r2SCAN meta-GGA gives a (100)-oriented Al$_2$As$_2$InSb surface (space group Imm2) (4.2 Å thick film) an electron affinity χ of 3.6 eV.
r2SCAN meta-GGA predicts that a neutral Ti-site vacancy in C$_2$TaTi (space group R$\bar{3}$m) (32 atoms/cell) has an average DOS within approximately ±0.4 eV of the Fermi level of 0.234 states/eV per atom.
r2SCAN meta-GGA gives Co$_{12}$MoNbTa$_2$ (space group Imm2) (remark: doubtful: the average over energy may be far from the value at the Fermi level itself, and can even change the other way) an average DOS within approximately ±0.4 eV of the Fermi level of 0.903 states/eV per atom.
r2SCAN meta-GGA predicts that CaO$_6$SnSrTi (space group Pmmm) (remark: doubtful: it includes the strain energy of another functional's geometry) has a formation energy from the elements of -2.9 eV per atom.
GGA-PBEsol predicts that a neutral Ga-site vacancy (site 1 of 3) in As$_7$B$_4$Ga$_3$ (space group Cm) (42 atoms/cell) has an average nearest-neighbor outward relaxation at the defect site of -0.356 Å and a maximum atomic displacement in the host lattice of 0.434 Å.
GGA-PBE predicts that F substituting for O (site 2 of 3) in Ta2O5 (space group Pmmn) (5% F) has a lattice parameter a of 3.872 Å, a b lattice parameter of 13.11 Å, a cell parameter along the c axis of 3.913 Å, an average of the 2 shortest interatomic distances from the doping site of 2.045 Å and a change in average atomic volume of 0.343 %.
PW91 predicts that a (100)-oriented ordered Ge$_{0.5}$Si$_{0.5}$O$_2$ surface (space group Cmmm) (9.2 Å thick film) has an ionization potential of 7.9 eV.
PBE+D3 gives a (0001)-oriented α-gallium oxide surface (space group R$\bar{3}$c) (6.7 Å thick film) (remark: doubtful: it includes the strain energy of another functional's geometry) a surface energy per unit area of 1.3 J/m2.